r2SCAN+rVV10 predicts that vacancy-compensated Ca-doped Pca2₁ HfO2, Ca on 6.25% of cation sites and vacancies on 3.12% of O sites (epitaxially strained to the (001) plane of the polar phase at -2% biaxial strain, in its own lowest-energy orientation, single Hf30Ca2O62 SQS) has a CN_eff(Ca) of 5.8, an average bond length of Ca of 2.302 Å, a CN_eff(Hf) of 6.6, an average bond length of Hf of 2.121 Å, a CN_eff(O) of 3.4 and an average bond length of O of 2.125 Å.
r2SCAN+rVV10 gives antipolar orthorhombic (Pbca) Hf0.5Zr0.5O2 with Ca on 6.25% of the cation sites and compensating vacancies on 3.12% of the O sites (clamped to the polar phase's (111) plane at 0% biaxial strain, in its own lowest orientation, one quasi-random Hf15Zr15Ca2O62 cell) a CN_eff(Ca) of 5.8, an average bond length of Ca of 2.314 Å, a CN_eff(Hf) of 6.6, an average bond length of Hf of 2.125 Å, a CN_eff(Zr) of 6.6 and an average bond length of Zr of 2.146 Å.
r2SCAN+rVV10 gives centrosymmetric orthorhombic (Pbcn) HfO2 with Ca dopants on 3.12% and Mo dopants on 3.12% of the metal sites (zero pressure, one Hf30CaMoO64 SQS) a CN_eff(Ca) of 5.9, an average bond length of Ca of 2.267 Å, a CN_eff(Hf) of 5.8, an average bond length of Hf of 2.078 Å, a CN_eff(Mo) of 5.4 and an average bond length of Mo of 1.902 Å.